DFT (PBEsol) run on Pt4Pd5In4 (P-1), neutral palladium monovacancy (V_Pd) (site 3 of 3), vs. pure elements, 26 atoms/cell finished: ΔE_f = 1.2 eV
PET-MAD-S 1.6 (machine-learned potential) run on Zr2ZnIn (P4/mmm) finished: lowest optical-branch frequency at the BZ center (negative for an imaginary mode) = 105.3 cm-1
r2SCAN+D3(BJ) run on HfZrV2S8 (C2/m), 2D slab, 1 layer thick finished: cleaving energy = 0.4 J/m2
DFT (PBEsol) run on SrPtZn (P-6m2) finished: elastic modulus C13 = 41.50 GPa, elastic modulus C33 = 67.09 GPa, elastic modulus C44 = 27.37 GPa, Poisson's ratio (Voigt–Reuss–Hill average) = 0.337, longitudinal wave speed c_L in a polycrystal = 3.413 km s⁻¹, transverse sound velocity v_t of the polycrystalline aggregate = 1.694 km s⁻¹
rSCAN run on Zn2Sn2AsSb3 (C2) (remark: doubtful: the gap is so narrow that the bands may be crossed or inverted) finished: computed E_g = 0.1 eV
r2SCAN meta-GGA run on Ru5PdGa6 (C2/m), lead substitutional on gallium (Pb_Ga) (next to 6 Ga, 1 Pd and 7 Ru), sublattice concentration 1/12 finished: density of states within about 0.4 eV of the Fermi energy = 0.481 states/eV per atom
AM05 run on magnesium telluride (Imm2), bismuth substitutional on tellurium (Bi_Te), +0.5% biaxial strain in the (110) plane, 1/16 doping finished: M_tot per cell = 1 μ_B, max. atomic spin moment m_s = 0.199 μ_B
r2SCAN+rVV10 run on SrZn2Sn2 (P21/m), (100) surface plane, film thickness 14.0 Å finished: E_vac − E_F = 3.7 eV
DFT (PBEsol) run on Pd3PtSe8 (R-3) finished: mean atomic volume = 19 Å³/atom
r2SCAN meta-GGA run on Ru5Pt4 (I4/mmm), copper substitutional on platinum (Cu_Pt), sublattice concentration 1/12 finished: a-axis lattice constant = 8.158 Å, lattice parameter c = 3.831 Å, mean dopant–neighbour distance over the 12 closest atoms = 2.728 Å, ΔV_atom/V_atom = -0.692 %
r2SCAN+rVV10 run on Co2Pt6Ni4Al11Cd (Cm) (remark: not the ground state) finished: density of states within about 0.4 eV of the Fermi energy = 0.326 states/eV per atom, spin polarization around the Fermi energy = -6.92 %, max. atomic spin moment m_s = 1.535 μ_B
HSE06 hybrid DFT run on Ti5Ru3, (110) film, about 9 Å thick, with Fe for the outermost Ru finished: E_vac − E_F = 4.2 eV
r2SCAN+D3(BJ) run on Hf2TaS3Se3 (R3) finished: density of states within about 0.2 eV of the Fermi energy = 0.398 states/eV per atom
r2SCAN meta-GGA run on SrZn2AlSi (I4mm), neutral Sr vacancy, 25-atom cell, from the pure elements (remark: doubtful) finished: ΔE_f = 3.3 eV
r2SCAN meta-GGA run on ordered Hf4.5Ti0.5In (P4/mmm), tantalum substitutional on hafnium (Ta_Hf) (site 2 of 4), sublattice concentration 1/18 finished: a-axis lattice constant = 4.391 Å, lattice parameter c = 13.24 Å, mean dopant–neighbour distance over the 12 closest atoms = 3.089 Å, ΔV_atom/V_atom = -0.820 %
AM05 run on Zr4O (Pm-3m), neutral Zr vacancy (14-fold site), 40-atom cell finished: density of states within about 0.4 eV of the Fermi energy = 0.862 states/eV per atom